First-principles data

- unpassivated, adsorbate-free Ge(001) surface, 2×1, reaction Sb(CH3)3(g) → Sb(CH3)2* + CH3* (dissociative adsorption; the two halves go to facing atoms of two dimer rows) at whichever two nearby dimer atoms give the lowest path (bare Ge and bare Ge), surface cell area 2.56 nm²: r2SCAN+rVV10 length of the newly formed Sb-Ge bond in the product 2.64 Å, length of the newly formed C-Ge bond in the product 1.97 Å